{"compound": "YNi₃Al₄O₁₂", "space_group": "Im3̄, No. 204", "method": "r²SCAN", "net magnetic moment μ [Bohr magnetons per atom]": 0.15}
{"compound": "Os₃CuAl₆", "space_group": "P4/mmm, No. 123", "method": "r²SCAN", "net magnetic moment μ [Bohr magnetons per atom]": 0.00}
{"compound": "MgCo2Si4O10F2", "space_group": "P-1", "method": "r²SCAN+U+rVV10", "remark": "the magnetic order is undecided", "net magnetic moment μ [Bohr magnetons per atom]": 0.32}
{"compound": "FeNi₃", "space_group": "P6₃/mmc, No. 194", "method": "r²SCAN", "net magnetic moment μ [Bohr magnetons per atom]": 1.31, "experiment": "Fe0.25Ni0.75 (Pm-3m): saturation moment per atom 1.22 μB (single crystal, 300 K, atomically ordered, volume magnetization)"}
{"compound": "CoAu₂Te₅", "space_group": "C2/m, No. 12", "method": "r²SCAN+rVV10", "net magnetic moment μ [Bohr magnetons per atom]": 0.00}
{"compound": "BaZrNbSe₅", "space_group": "C2/m, No. 12", "method": "r²SCAN", "remark": "the magnetic order is undecided", "net magnetic moment μ [Bohr magnetons per atom]": 0.12}
{"compound": "Ni2TaSi", "space_group": "P63/mmc", "method": "r²SCAN", "net magnetic moment μ [Bohr magnetons per atom]": 0.00}
{"compound": "Y₆B", "space_group": "R3̄m, No. 166", "method": "r²SCAN", "remark": "the magnetic order is undecided", "net magnetic moment μ [Bohr magnetons per atom]": 0.47}
{"compound": "AgCuPtS₂", "space_group": "Cmc2₁, No. 36", "method": "r²SCAN+rVV10", "net magnetic moment μ [Bohr magnetons per atom]": 0.00}
{"compound": "CoSbO₂(PO₄)", "space_group": "Fddd, No. 70", "method": "r²SCAN+U+rVV10", "net magnetic moment μ [Bohr magnetons per atom]": 0.00}
{"compound": "PdB", "space_group": "C2/m, No. 12", "method": "r²SCAN", "net magnetic moment μ [Bohr magnetons per atom]": 0.00}
{"compound": "Co₃NiPt₄", "space_group": "P4/mmm, No. 123", "method": "r²SCAN", "net magnetic moment μ [Bohr magnetons per atom]": 1.09}
{"compound": "Hg₃Bi₂P₄", "space_group": "P31m, No. 157", "method": "r²SCAN+rVV10", "net magnetic moment μ [Bohr magnetons per atom]": 0.00}
{"compound": "Hg₂OS", "space_group": "R3m, No. 160", "method": "r²SCAN+rVV10", "net magnetic moment μ [Bohr magnetons per atom]": 0.00}
{"compound": "ordered GeSe₀.₈S₀.₂", "space_group": "Cm, No. 8", "method": "r²SCAN+rVV10", "net magnetic moment μ [Bohr magnetons per atom]": 0.00}
{"compound": "Ti2NbV", "space_group": "Fm-3m", "method": "r²SCAN", "net magnetic moment μ [Bohr magnetons per atom]": 0.41}
{"compound": "Ag₂Cu₂O₂(SeO₃)", "space_group": "P2₁/m, No. 11", "method": "r²SCAN+rVV10", "net magnetic moment μ [Bohr magnetons per atom]": 0.00}
{"compound": "Zn₂ScSbN₄", "space_group": "Pm, No. 6", "method": "r²SCAN+rVV10", "net magnetic moment μ [Bohr magnetons per atom]": 0.00}
{"compound": "AuGeNbO₅", "space_group": "Cm, No. 8", "method": "r²SCAN", "net magnetic moment μ [Bohr magnetons per atom]": 0.00}
{"compound": "Sm₂MgS₄", "space_group": "Fd3̄m, No. 227", "method": "r²SCAN", "remark": "4f moments left out", "net magnetic moment μ [Bohr magnetons per atom]": 0.00}
{"compound": "Ag₂FeO₄", "space_group": "Fddd, No. 70", "method": "r²SCAN", "net magnetic moment μ [Bohr magnetons per atom]": 0.00}
{"compound": "Be₄AlO₄N", "space_group": "Imm2, No. 44", "method": "r²SCAN", "net magnetic moment μ [Bohr magnetons per atom]": 0.00}
{"compound": "K₂LiAlH₆", "space_group": "Fm3̄m, No. 225", "method": "r²SCAN", "net magnetic moment μ [Bohr magnetons per atom]": 0.00}
{"compound": "GaSn₂Sb", "space_group": "P4̄2₁m, No. 113", "method": "r²SCAN+rVV10", "net magnetic moment μ [Bohr magnetons per atom]": 0.00}
{"compound": "Ti₂Pt₃", "space_group": "Cmcm, No. 63", "method": "r²SCAN", "net magnetic moment μ [Bohr magnetons per atom]": 0.00}
{"compound": "Cd₂VSbO₆", "space_group": "P2₁/c, No. 14", "method": "r²SCAN+U", "remark": "the magnetic order is undecided", "net magnetic moment μ [Bohr magnetons per atom]": 0.20}
{"compound": "Ni3GeS5", "space_group": "R-3m", "method": "r²SCAN+rVV10", "remark": "the magnetic order is undecided", "net magnetic moment μ [Bohr magnetons per atom]": 0.11}
{"compound": "CaHg₃As₆O₁₈Br₂", "space_group": "P1̄, No. 2", "method": "r²SCAN+rVV10", "net magnetic moment μ [Bohr magnetons per atom]": 0.00}
{"compound": "Hf₂MoO₇", "space_group": "R3m, No. 160", "method": "r²SCAN+rVV10", "net magnetic moment μ [Bohr magnetons per atom]": 0.00}
{"compound": "BiMg2Se3F", "space_group": "C2/m", "method": "r²SCAN+rVV10", "net magnetic moment μ [Bohr magnetons per atom]": 0.00}
{"compound": "CuNi₂O₄", "space_group": "C2/c, No. 15", "method": "HSE", "net magnetic moment μ [Bohr magnetons per atom]": 0.00}
{"compound": "ScIrSbTe₅", "space_group": "R3m, No. 160", "method": "r²SCAN+rVV10", "net magnetic moment μ [Bohr magnetons per atom]": 0.00}